crystal, case, theory, remark, "difference of the Hf 4f binding energy from that of gaseous HfF4 (the solid's counted from the Fermi level, and the gas's from the vacuum level) [eV]"
TiN(001)/a-HfO₂/TiN(001) stack with 5.2 extra O atoms per nm², Hf atom (bonded to 6 O at 1.98 to 2.21 Å; 2.1 Å from the defect's centre; 5.4 Å into the amorphous HfO2 from the electrode's outer plane) at an O vacancy (4.2 Å into the amorphous HfO2 from the electrode's outer plane) in a stack, LAK ΔSCF on r2SCAN geometries, "atoms' shifts narrowly missed their lab check; one small model of the interface; the stack has a lower, rebuilt form; includes a wider rearrangement of the stack; the oxide's binding energies are probably too high", -8.79